Computed values

PBEsol ΔSCF on r²SCAN+rVV10 geometries run on hydroxyl-terminated beta-Ga2O3 (010) surface carrying 5.8 OH/nm² at terminal sites and 5.8 OH/nm² at bridging sites, C atom (in C4H10Ga; bonded to 2 H, C and Ga; C-C 1.54 Å, C-Ga 1.97 Å) of the adsorbed product of the step O-H* + GaEt3 → O-GaEt2* + C2H6, surface coverage 0.73 nm⁻² (remark: its lab check passed, but had no case like this; the product may have lower forms) finished: core-level C 1s binding energy (from the vacuum level of the adsorbate-free surface, calibrated to one measured line) = 288.52 eV
ωB97M-V//ωB97X-D3(BJ) run on gaseous PH(NEt2)2, name: bis(diethylamino)phosphine (remark: not checked against measurements) finished: vertical ionization energy = 7.86 eV, adiabatic ionization energy = 7.09 eV
HSE06 run on diamond cubic silicon (space group No. 227), gold substitutional paired with the vanadium interstitial, charge 0, spin 1, about C3v symmetry, nucleus: Si with 4 Si at 2.32 to 2.42 Å and 1 V at 2.51 Å, 2.51 Å from the atom with the most spin, mean of 3 alike (remark: the isotropic part lacks core polarization) finished: isotropic ²⁹Si hyperfine coupling a = 32.2 MHz, axial ²⁹Si hyperfine coupling b (A∥ = a + 2b) = 2.13 MHz
r²SCAN+rVV10 run on amorphous SiO2 with a surface OH density of 4.1 nm⁻², band of the bend of OH bonded to Si (mixed with the motion of the slab's own bonds; Si-O stretch of OH bonded to Si; the 2nd highest in wavenumber of 3 such; one mode per cell) at the reacting site before the step O-H* + Hf(NEtMe)4 → O-Hf(NEtMe)3* + HNEtMe, lateral cell size 1.5 nm² (remark: not checked against measurements; one small patch, and a learned potential made the glass; less sure, as it couples to atoms that were held) finished: infrared intensity (per cell, field normal to the surface) = 62 km/mol
r2SCAN run on amorphous mixed oxide of indium, gallium and zinc in the atomic proportions 10:1:1, O atom (bonded to 3 In; 3.21 Å from the defect) at interstitial H (charge -1; as H on metal; nearest metals Zn at 1.8 Å, In at 1.9 Å, In at 2.9 Å, In at 3.3 Å and In at 3.4 Å) (remark: such values missed their lab check; a learned potential made the glass; the structure isn't a minimum in HSE06; usually not the lowest form at this charge) finished: quadrupole coupling C_Q of ¹⁷O = 5.64 MHz, field-gradient asymmetry η = 0.33
RPBE//rev-vdW-DF2 run on SiH3CH3 on the Si-terminated tetragonal WSi2(112) surface at an initial O coverage of 12.9 atoms/nm², simulation cell of 1.24 nm² in the surface plane (remark: the same calculation in rev-vdW-DF2 missed its lab check on clean surfaces; the surface itself rearranges; may include a further rebuilding of the surface; it binds differently on the clean surface) finished: change in adsorption energy from the clean surface (positive if weaker) = -0.11 eV
r2SCAN run on amorphous mixed oxide of indium, gallium and zinc in the atomic proportions 3:1:2, In atom (bonded to 6 O; 3.88 Å from the defect) at an O vacancy holding two H (charge +2; as one H on metal and a hydroxyl; the missing O was bonded to 1 In and 2 Zn; nearest metals Zn at 1.9 Å, Zn at 2.0 Å, In at 2.1 Å, In at 3.3 Å and Ga at 3.4 Å) (remark: not checked against measurements; a learned potential made the glass; without the cell's charged background, about 0.2 eV higher per unit of positive charge; with the core hole its sign may differ) finished: initial-state In 1s binding-energy shift (relative to its element's mean in the defect-free film) = 0.26 eV, initial-state In 1s binding-energy shift (relative to the same atom without the defect) = 0.04 eV
r2SCAN run on amorphous indium-gallium oxide (1:2 In:Ga), Ga atom (bonded to 5 O at 1.84 to 2.20 Å), non-defective cell, melt-quench realization 4 (remark: such values missed their lab check; a learned potential made the glass) finished: quadrupole coupling C_Q of ⁷¹Ga = 17.6 MHz, field-gradient asymmetry η = 0.84